First-principles data

## monoclinic Mg2SnO4 (C2/m)
WC results
calculated min. direct gap: 2.816 eV

## post-aragonite CaCO3, at 6 GPa
DFT-HSE06 results
calculated min. direct gap: 6.451 eV

## monoclinic Al2TeS4 (C2/m)
HSE06+D3 results
calculated min. direct gap: 2.669 eV
Hill-averaged shear modulus G_H: 10.61 GPa
Hill-averaged Young's modulus: 25.80 GPa
isotropic Poisson ratio (VRH): 0.216

## orthorhombic AlBN2 (Pmm2), at 4 GPa
DFT-HSE06 results
calculated min. direct gap: 4.160 eV

## trigonal MgSn2O3 (P3m1)
evGW0@PBEsol results
calculated min. direct gap: 2.714 eV

## LiLuS2 (R-3m)
DD-r²SCANH results
calculated min. direct gap: 4.794 eV

## cubic CsSrH3 (Pm-3m)
DFT-PBEsol results
calculated min. direct gap: 2.520 eV

## orthorhombic ordered Ga0.25Al0.75P (Pmm2), -0.75% biaxial strain in the (100) plane
DFT-HSE06 results
calculated min. direct gap: 2.209 eV

## triclinic C6H12N2O4 (P-1), at 4 GPa
HSE06+D3 results
calculated min. direct gap: 4.793 eV

## anatase-type SnO2
rSCAN results
calculated min. direct gap: 2.722 eV
measured: SnO2 (rutile, P42/mnm): band gap = 3.5 eV

## tetragonal MgCu2SnS4 (I-42m)
DFT-HSE06 results
calculated min. direct gap: 1.525 eV
measured: band gap = 1.6 eV

## CH4P2O (P-421m), at 3 GPa
PBEsol+D3(BJ) results
calculated min. direct gap: 1.957 eV